{"formula": "Y2Zr3Ge4", "sg": "Pnma, No. 62", "case": "(010) surface", "xc": "LDA", "workfunction [eV]": 4.65}
{"formula": "V4Pt2CN", "sg": "P-3m1", "case": "(10-12) surface", "xc": "r2SCAN", "workfunction [eV]": 3.97}